{"formula": "amorphous SiO₂ after drying, with 1.4 free OH/nm² and exposed, strained Si centers", "case": "O atom (bonded to Mo) of intact adsorbed MoOCl4, coverage 0.69 per nm²", "xc": "r²SCAN on r²SCAN+rVV10 geometries", "remark": "one small patch, and a learned potential made the glass; the surface is metastable, as it has a lower form; at best metastable, as a reacted form is lower", "Bader charge of O (ground state) [e]": -0.64}